Computed values

Within r2SCAN meta-GGA, silicon at the Σ5 (310)[001] symmetric tilt grain boundary in fcc iridium (solute coverage of one atom per 0.94 nm²) (remark: this method missed its lab check) is found to have a lowest segregation energy, referenced to a substitutional site in bulk Ir (negative values favour segregation) of -0.91 eV.